SevenNet-0+D3(BJ) (machine-learned potential) gives an antimony-for-lead substitution (site 2 of 2) in Pb3ZrTi2O9 in Pmm2, #25 (substituted fraction x = 1/6) a ΔE_sub of 0.4 eV.
PW91 predicts that P substituting for Se in Na4Au2CSe in Amm2 (1 in 4) (remark: doubtful: it includes the strain energy of another functional's geometry) has a ΔE_sub of 1.4 eV.
PET-OMat-S (machine-learned potential) predicts that Zn substituting for Al (site 1 of 3) in Al2O3 in R-3 (1 in 16) has a ΔE_sub of 5.6 eV.
PET-OMat-S (machine-learned potential) predicts that an aluminum-for-germanium substitution (site 2 of 2) in Zr3Ge3N8 in C2, #5 (substituted fraction x = 1/6) has a ΔE_sub of -1.7 eV.
LDA gives a selenium-for-arsenic substitution (next to 3 Al and 1 Ga) in Ga4Al3BN4As4 in P3m1, #156 (substituted fraction x = 1/8) a ΔE_sub of -0.8 eV.
LDA predicts that Ge substituting for Al in GaAlO3 in R3c (1 in 8) (remark: doubtful: it includes the strain energy of another functional's geometry) has a ΔE_sub of 6.4 eV.
GGA-PBE predicts that an aluminum-for-cadmium substitution in CdZnS2 in P-4m2, #115 (substituted fraction x = 1/8) has a ΔE_sub of 0.1 eV.
SevenNet-l3i5 (machine-learned potential) gives Cd substituting for Mn in MnS in Fm-3m (1 in 16) (remark: not the ground state) a ΔE_sub of 0.5 eV.
GGA-PBE predicts that Pd substituting for Ni in NiAl in R-3m (under +1.6% of biaxial strain in the (0001) plane ({111} on the underlying cubic axes), 1 in 16) has a ΔE_sub of -0.5 eV.
r²SCAN predicts that a molybdenum-for-tantalum substitution in TaNb4N5 in P-6m2, #187 (substituted fraction x = 1/4) has a ΔE_sub of 1.4 eV.
LDA predicts that an aluminum-for-germanium substitution in Ge2As2Te5 in P-3m1, #164 (substituted fraction x = 1/8) has a ΔE_sub of -0.5 eV.
LDA predicts that a germanium-for-silicon substitution (next to 1 Mo, 5 Si and 4 W) in W3MoSi8 in Pmmm, #47 (substituted fraction x = 1/16) (remark: doubtful: it includes the strain energy of another functional's geometry) has a ΔE_sub of 0.7 eV.
PBE+D3 gives an arsenic-for-carbon substitution (next to 3 Si) in GeSiC2 in P3m1, #156 (substituted fraction x = 1/18) (remark: doubtful: it includes the strain energy of another functional's geometry) a ΔE_sub of 1.8 eV.
GGA-PBEsol predicts that an indium-for-zinc substitution in Mg3ZnS4 in P-6m2, #187 (substituted fraction x = 1/4) has a ΔE_sub of 0.9 eV.
LDA predicts that a cadmium-for-magnesium substitution (site 2 of 2) in Mg6AlSn in P-6m2, #187 (substituted fraction x = 1/18) (remark: doubtful: it includes the strain energy of another functional's geometry) has a ΔE_sub of 0.1 eV.
MACE-MPA-0 (machine-learned potential) gives an aluminum-for-silicon substitution in Ge3Si in R3m, #160 (substituted fraction x = 1/7) a ΔE_sub of 0.1 eV.
r²SCAN predicts that a germanium-for-aluminum substitution in Ga2AlP2As in P3m1, #156 (substituted fraction x = 1/4) has a ΔE_sub of 2.2 eV.
PET-OMat-S (machine-learned potential) gives a molybdenum-for-tantalum substitution (6-fold site) in Ti3Ta3Al2C4 in P-3m1, #164 (substituted fraction x = 1/12) a ΔE_sub of 1.1 eV.
rev-vdW-DF2 gives a lead-for-aluminum substitution in ScAlSe3 in P3m1, #156 (substituted fraction x = 1/7) a ΔE_sub of 2.0 eV.
LDA predicts that a zirconium-for-indium substitution in ScInAlN3 in P3m1, #156 (substituted fraction x = 1/4) has a ΔE_sub of -3.7 eV.
GGA-PBEsol gives a vanadium-for-titanium substitution in ZrTi4N5 in I4/m, #87 (substituted fraction x = 1/16) a ΔE_sub of 1.6 eV.
SevenNet-l3i5 (machine-learned potential) predicts that Se substituting for S in wurtzite ZnS in P63mc (1 in 18) has a ΔE_sub of 0.3 eV.
LDA predicts that a phosphorus-for-sulfur substitution in Pb2SSe in R-3m, #166 (substituted fraction x = 1/7) has a ΔE_sub of 1.8 eV.
GGA-PBEsol predicts that a bismuth-for-magnesium substitution (site 1 of 2) in Mg3Zn2O5 in I4/mmm, #139 (substituted fraction x = 1/15) has a ΔE_sub of 6.9 eV.